{"formula": "tetragonal As3Ba2GePd4", "sg": "#115", "xc": "r2SCAN", "optical reflectivity R at 450 nm [%]": 23, "optical reflectivity R at 550 nm [%]": 54, "optical reflectivity R at 633 nm [%]": 60, "optical reflectivity R at 650 nm [%]": 61}
{"formula": "rhombohedral Cr2O6ScV", "sg": "#146", "xc": "HSE06", "calculated smallest direct band-gap energy Eg,dir [eV]": 3.11}
{"formula": "C6H12CaN4O9S2", "sg": "P-1", "xc": "r2SCAN+rVV10", "number of 1s electrons per hydrogen atom in filled states": 0.5, "VBM-referenced center of mass of the occupied H 1s partial DOS [eV]": -6.60, "number of 3p electrons per sulfur atom in filled states": 1.5, "VBM-referenced center of mass of the occupied S 3p partial DOS [eV]": -6.89}
{"formula": "orthorhombic NiTaTe2", "sg": "#53", "xc": "r2SCAN+rVV10", "ρλ along the worst axis [×10⁻¹⁶ Ω m²]": 92.0}